KLaTi2Se6 (P4/mmm, tetragonal); PBEsol; crystallographic density Dx: 5.127 g/cm³; mean nearest-neighbour (NN) spacing: 2.659 Å; lattice constant a: 4.968 Å; unit cell dimension c: 9.811 Å; average of the 6 shortest interatomic distances from the Ti site: 2.485 Å
pyrite-type PdSe2; LDA (VWN); DOS within ~0.4 eV of EF: 0.563 states/eV per atom